Simulation summary

| formula | symmetry | theory | result | measured |
|---|---|---|---|---|
| SrGeOSe2 | P212121 | hybrid DFT (HSE06) | theoretical minimum direct band gap 3.442 eV; directional harmonic mean hole mass ⟨1/mh*⟩⁻¹ 0.765 m₀ | band gap 3.16 eV (orthorhombic) |
| ordered Sn0.75Ge0.25Se2 | P-3m1 | HSE06+D3(BJ) | theoretical minimum direct band gap 1.107 eV | - |